Calculated properties

| compound | space group | method | isotropic Eliashberg Tc (r2SCAN) [K] | experiment |
|---|---|---|---|---|
| orthorhombic NbPS | Immm, no. 71 | isotropic Eliashberg theory in r²SCAN | 3.5 | superconducting temperature = 12 K |
| cubic NiCo2S4 (nickel cobalt sulfide) | Fd-3m, no. 227 | isotropic Eliashberg theory in r²SCAN | 0.0 | - |
| trigonal Nb2W3Mo4 | P-3m1, no. 164 | isotropic Eliashberg theory in r²SCAN | 0.0 | - |
| hexagonal MoBeB | P63/mmc, no. 194 | isotropic Eliashberg theory in r²SCAN | 0.0 | - |
| tetragonal Nb2Si | I4/mcm, no. 140 | isotropic Eliashberg theory in r²SCAN | 0.3 | - |